DFT results

HSE gives a (10-10)-cut slab of GaMn$_3$ (t ≈ 9 Å, outermost Ga atoms replaced with Zn) a largest spin moment on one atom of 3.785 μB. TASK gives strontium iron niobate [Fm-3m, No. 225] (remark: not the ground state) a largest spin moment on one atom of 4.243 μB. mBJ predicts that Ga incorporated on the Ge sublattice (GaGe) in Ge$_2$SiN$_4$ [I4$_1$/amd, No. 141] (substituted fraction x = 1/8) has a largest spin moment on one atom of 0.124 μB. DD-PBE0 predicts that a neutral Al vacancy (VAl) (site 3 of 4) in AlGaTeSe [P3m1, No. 156] (48-atom simulation cell) has a largest spin moment on one atom of 0.087 μB. LDA gives OsHBr$_2$Cl$_4$ [C2/m, No. 12] a largest spin moment on one atom of 0.000 μB. GGA-PBEsol predicts that S incorporated on the F sublattice (SF) in cubic perovskite cesium strontium fluoride (substituted fraction x = 1/21) (remark: doubtful: two programs disagree under PBEsol) has a largest spin moment on one atom of 0.755 μB. HISS predicts that the (100) surface plane of CoCdOS [P4/nmm, No. 129] (11.2 Å thick film) has a largest spin moment on one atom of 2.577 μB. HSE predicts that a neutral H interstitial in NaBe4As3 [P4/mmm] (64-atom cell) (remark: doubtful: differences from other cells or methods may come from unequal k-meshes, smearings or other settings) has a largest spin moment on one atom of 0.278 μB. r²SCAN gives the (101) surface plane of CoCr$_2$B$_2$ [P4/mbm, No. 127] (9.1 Å thick film) (remark: doubtful) a largest spin moment on one atom of 3.087 μB. N12 gives IrSr$_4$O$_6$ [R-3c, No. 167] a largest spin moment on one atom of 0.569 μB. HSE gives Se incorporated on the Br sublattice (SeBr) (site 1 of 2) in AuCs$_4$Br$_3$ [Cmmm, No. 65] (substituted fraction x = 1/12) (remark: doubtful: two programs disagree under PBEsol) a largest spin moment on one atom of 0.870 μB. LDA predicts that FeNaSe$_2$O$_8$ [C2/m, No. 12] has a largest spin moment on one atom of 3.949 μB.